DFT (r2SCAN) predicts that TaNbMo2 in C2/m has a phonon-limited resistivity at 300 K of 6.1 μΩ cm. DFT (r2SCAN) predicts that Ni3La2P4 in No. 115 has a phonon-limited resistivity at 300 K of 47.9 μΩ cm. DFT (PBEsol) predicts that CaLa2Se3 in P-3m1 (on the lattice of BaLa2Se3) has a phonon-limited resistivity at 300 K of 53.3 μΩ cm. DFT (r2SCAN) predicts that W3Zr2N5 in No. 187 (using the Ti2W3N5 cell parameters) has a phonon-limited resistivity at 300 K of 33.6 μΩ cm. DFT (r2SCAN) gives GaAl in No. 166 a phonon-limited resistivity at 300 K of 5.2 μΩ cm. DFT (r2SCAN) predicts that Zn4AuTi in No. 191 has a phonon-limited resistivity at 300 K of 23.1 μΩ cm. DFT (PBEsol) gives Ba2Zn2SiGa in No. 187 a phonon-limited resistivity at 300 K of 61.3 μΩ cm. DFT (PBEsol) predicts that SnZnMg in No. 216 has a phonon-limited resistivity at 300 K of 13.0 μΩ cm. DFT (PBEsol) predicts that SrPd2SiAs in I4mm has a phonon-limited resistivity at 300 K of 25.7 μΩ cm. DFT (r2SCAN) predicts that GaHfAs in No. 129 has a phonon-limited resistivity at 300 K of 37.5 μΩ cm. DFT (PBEsol) gives MoW5 in No. 123 (using the Nb5Mo cell parameters) a phonon-limited resistivity at 300 K of 8.3 μΩ cm. DFT (r2SCAN) predicts that HfRh2Zn in Fm-3m (on the lattice of HfAu2Zn) has a phonon-limited resistivity at 300 K of 24.7 μΩ cm.